DFT results

Compound; Case; Theory; Remark; Tensile (+) or compressive (−) surface stress along the cell's 5.13 Å axis [N/m]; Surface stress ⊥ 5.13 Å cell edge (+ tensile, − compressive) [N/m]; Absolute shear surface stress along the 5.13 Å lattice vector [N/m]
free-standing ZrO₂ slab (parent phase: monoclinic P21/c, orientation: (010), cation layers: 6); surface loading of 3 H₂O for every 27 Å² of each face; r2SCAN+rVV10; not checked against measurements; -0.99; -1.06; 0.63